Calculations on AgCu7 (P-6m2, no. 187) with DFT (PBEsol) yield a density of electronic states g(E) within roughly 0.2 eV on either side of the Fermi level of 0.317 states/eV per atom.

With revTPSS, we obtain for Ga2B3NP4 (R3m) a density of electronic states g(E) within roughly 0.2 eV on either side of the Fermi level of 0.074 states/eV per atom.

Calculations on AlIn4N4Sb (R3m, no. 160) with SOGGA yield a density of electronic states g(E) within roughly 0.2 eV on either side of the Fermi level of 0.154 states/eV per atom.

With AM05, we obtain for Bi2SnTi6 (P-62m, no. 189) (in the Zr6SnBi2 lattice) a density of electronic states g(E) within roughly 0.2 eV on either side of the Fermi level of 1.208 states/eV per atom.

Calculations on BiGa2Sr2 (Cmmm, no. 65) ((001) plane strained biaxially by +3%, remaining dimensions unchanged) with HSEsol+SOC yield a density of electronic states g(E) within roughly 0.2 eV on either side of the Fermi level of 0.449 states/eV per atom, an E_strained − E_unstrained of 15.45 meV/atom and a mean in-plane normal stress in the tension-positive convention of 2.623 GPa.

With DFT (PBEsol), we obtain for Zr3Rh2PdAlIn2 (Amm2) (-2% biaxial strain in the (001) plane) a density of electronic states g(E) within roughly 0.2 eV on either side of the Fermi level of 0.498 states/eV per atom and a mean in-plane normal stress in the tension-positive convention of -4.266 GPa.

With DFT-LDA, we obtain for In3BN2P2 (P3m1) a density of electronic states g(E) within roughly 0.2 eV on either side of the Fermi level of 0.101 states/eV per atom.

With HSE12, we obtain for diiron silicide (Fe2Si) (P-3m1, no. 164) (-0.8% strain applied along the [0001] axis) a density of electronic states g(E) within roughly 0.2 eV on either side of the Fermi level of 0.299 states/eV per atom, an electron spin polarization in an energy window around E_F of -28.97 % and a largest on-site spin moment of 3.057 μB.

With r2SCAN meta-GGA, we obtain for Nb5Te4 (I4/m, no. 87) (ε_biax = +0.5% in the (001) plane) a density of electronic states g(E) within roughly 0.2 eV on either side of the Fermi level of 0.561 states/eV per atom, an E_strained − E_unstrained of 0.450 meV/atom and a mean in-plane normal stress in the tension-positive convention of 0.839 GPa.

With rev-vdW-DF2, we obtain for Ge3S4Te2 (P3m1, no. 156) (ε_biax = -0.5% in the (0001) plane) a density of electronic states g(E) within roughly 0.2 eV on either side of the Fermi level of 0.438 states/eV per atom, an E_strained − E_unstrained of 0.526 meV/atom and a mean in-plane normal stress in the tension-positive convention of -0.752 GPa.

Calculations on Ru2Ta3 (R-3m, no. 166) (in the Mo3Ru2 lattice) with MS-B86bl yield a density of electronic states g(E) within roughly 0.2 eV on either side of the Fermi level of 1.189 states/eV per atom.

Calculations on Fe3Ni7 (C2/m) with r²SCAN+rVV10 yield a density of electronic states g(E) within roughly 0.2 eV on either side of the Fermi level of 0.643 states/eV per atom, an electron spin polarization in an energy window around E_F of -55.88 % and a largest on-site spin moment of 3.188 μB.

With DFT (PBEsol), we obtain for AlCoCuNi (Pmmm, no. 47) a density of electronic states g(E) within roughly 0.2 eV on either side of the Fermi level of 0.764 states/eV per atom, a ⟨v_F⟩ of 2.374 10⁵ m/s, an electron spin polarization in an energy window around E_F of -55.84 %, a Hill-averaged shear modulus G_H of 71.08 GPa, a Hill Young's modulus E_H of 189.7 GPa and a largest on-site spin moment of 0.737 μB.

Calculations on Al3Co2 (P-3m1, no. 164) (ε_biax = +2% in the (11-20) plane) with rMGGAC yield a density of electronic states g(E) within roughly 0.2 eV on either side of the Fermi level of 0.810 states/eV per atom.

Calculations on Cu2Se4Si (I-42m, no. 121) (ε_biax = +2.4% in the (110) plane) with BEEF-vdW yield a density of electronic states g(E) within roughly 0.2 eV on either side of the Fermi level of 0.827 states/eV per atom.

Calculations on NbRh3 (P6_3/mmc, no. 194) with DFT-LDA yield a density of electronic states g(E) within roughly 0.2 eV on either side of the Fermi level of 0.614 states/eV per atom.

Calculations on Co6FePt (Cmmm, no. 65) with AM05 yield a density of electronic states g(E) within roughly 0.2 eV on either side of the Fermi level of 1.099 states/eV per atom, an electron spin polarization in an energy window around E_F of -67.70 % and a largest on-site spin moment of 2.650 μB.

With DFT-LDA, we obtain for AlAsPSb (I4_1md, no. 109) a density of electronic states g(E) within roughly 0.2 eV on either side of the Fermi level of 0.337 states/eV per atom.

With r2SCAN meta-GGA, we obtain for Rh3Pt4 (Immm) (at 4 GPa) a density of electronic states g(E) within roughly 0.2 eV on either side of the Fermi level of 1.689 states/eV per atom.

With DFT (PBEsol), we obtain for CdTi2C (R-3m) (on the lattice of MgTi2C) a density of electronic states g(E) within roughly 0.2 eV on either side of the Fermi level of 0.498 states/eV per atom and a ⟨v_F⟩ of 3.104 10⁵ m/s.

Calculations on CZr6 (P-31m, no. 162) with r²SCAN+SOC yield a density of electronic states g(E) within roughly 0.2 eV on either side of the Fermi level of 0.768 states/eV per atom.

Calculations on Nb5NiPtTi (Pmm2, no. 25) (ε_biax = +0.75% in the (100) plane) with HSE06 hybrid DFT yield a density of electronic states g(E) within roughly 0.2 eV on either side of the Fermi level of 0.493 states/eV per atom, an E_strained − E_unstrained of 2.332 meV/atom and a mean in-plane normal stress in the tension-positive convention of 2.993 GPa.

Calculations on CuMgRuTa (F-43m, no. 216) with r2SCAN meta-GGA yield a density of electronic states g(E) within roughly 0.2 eV on either side of the Fermi level of 0.582 states/eV per atom, a ⟨v_F⟩ of 4.405 10⁵ m/s, a Hill-averaged shear modulus G_H of 55.29 GPa, a Hill Young's modulus E_H of 149.9 GPa, a c11 of 212.2 GPa and a c12 of 154.0 GPa.

Calculations on LaZn2SbAs (P4/nmm) with HSE12s yield a density of electronic states g(E) within roughly 0.2 eV on either side of the Fermi level of 0.328 states/eV per atom.

Calculations on HHoS (P-6m2, no. 187) with r2SCAN meta-GGA yield a density of electronic states g(E) within roughly 0.2 eV on either side of the Fermi level of 1.733 states/eV per atom, a ⟨v_F⟩ of 0.410 10⁵ m/s, an electron spin polarization in an energy window around E_F of -97.67 % and a largest on-site spin moment of 3.849 μB.

Calculations on O4Sr2Ta (I4/mmm, no. 139) (+1.5% strain applied along the [100] axis) with DFT-LDA yield a density of electronic states g(E) within roughly 0.2 eV on either side of the Fermi level of 0.355 states/eV per atom.

With rMS-RPBEl, we obtain for S4SiY5 (I4/m, no. 87) a density of electronic states g(E) within roughly 0.2 eV on either side of the Fermi level of 0.350 states/eV per atom.

Calculations on Cr4TaTi (F-43m, no. 216) with SOGGA yield a density of electronic states g(E) within roughly 0.2 eV on either side of the Fermi level of 0.624 states/eV per atom.

Calculations on La2InTe (R-3m) with DFT (PBEsol) yield a density of electronic states g(E) within roughly 0.2 eV on either side of the Fermi level of 0.601 states/eV per atom, a ⟨v_F⟩ of 3.853 10⁵ m/s, a Hill-averaged shear modulus G_H of 20.89 GPa, a Hill Young's modulus E_H of 55.28 GPa, a c11 of 78.15 GPa and a c12 of 26.59 GPa.

With DFT (PBEsol), we obtain for MnP-type PdGe (Pnma) a density of electronic states g(E) within roughly 0.2 eV on either side of the Fermi level of 0.242 states/eV per atom.

Calculations on Ba2MoO6Ti (Fm-3m, no. 225) with r²SCAN+SOC yield a density of electronic states g(E) within roughly 0.2 eV on either side of the Fermi level of 0.350 states/eV per atom.

With DFT (PBEsol), we obtain for GaMoRh2 (I4/mmm, no. 139) a density of electronic states g(E) within roughly 0.2 eV on either side of the Fermi level of 0.917 states/eV per atom and a ⟨v_F⟩ of 2.882 10⁵ m/s.